First-principles data

Al20V2Gd [Fd-3m], Mössbauer hyperfine parameters of 155Gd | DFT-r2SCAN | Gd isomer shift relative to the SmPd3 source 0.57 mm/s
GdRb3Br2Cl4 [C2], Mössbauer hyperfine parameters of 155Gd | r2SCAN+rVV10 | Gd isomer shift relative to the SmPd3 source 0.53 mm/s | quadrupolar coupling constant at the Gd nucleus -1.92 mm/s | Gd-site V_zz -4.36 ×10²¹ V/m² | η_Q(Gd) 0.13